With DFT (PBE), we obtain for Ni<sub>2</sub>TaTe<sub>2</sub> (Pnma) a density of 8.36 g/cm3, an E<sub>hull</sub> (compound itself excluded from the hull) of 4 meV atom⁻¹, a cohesion energy of 4.87 eV per atom and a N(E<sub>F</sub>) of 0.53 per eV per atom.